Simulation summary

GaN (wurtzite), Ca content 25% and Nb content 12.5% of cation sites, stress-free, one quasi-random Ga30Ca12Nb6N48 cell, single domain by LDA (remark: not checked against measurements; functionals disagree widely) -> piezoelectric constant e33 0.61 C/m²
polar orthorhombic (Pca21) HfO2 with Mg on 3.12% of the cation sites and Nb on 6.25% of the cation sites, stress-free, one quasi-random Hf29Nb2MgO64 cell, single domain, axis 1 the long one and 3 along the polarization as counted from fluorite by PBEsol (remark: not checked against measurements) -> piezoelectric constant e33 -1.35 C/m², piezoelectric constant e31 -1.73 C/m², piezoelectric constant e32 -1.47 C/m², piezoelectric constant e15 -0.26 C/m², piezoelectric constant e24 0.70 C/m²
AlN (wurtzite), Be content 4.17% and Ti content 4.17% of cation sites, stress-free, one quasi-random Al44Be2Ti2N48 cell, single domain by r2SCAN+rVV10 (remark: not checked against measurements) -> piezoelectric constant e33 1.56 C/m², piezoelectric constant e31 -0.54 C/m², piezoelectric constant e15 -0.26 C/m², piezoelectric constant e31,f of a clamped film -1.02 C/m²
GaN (wurtzite), Be content 4.17% and Zr content 4.17% of cation sites, stress-free, one quasi-random Ga44Be2Zr2N48 cell, single domain by PBEsol (remark: not checked against measurements) -> piezoelectric constant e33 0.83 C/m², piezoelectric constant e31 -0.42 C/m², piezoelectric constant e15 -0.28 C/m², piezoelectric constant e31,f of a clamped film -0.65 C/m²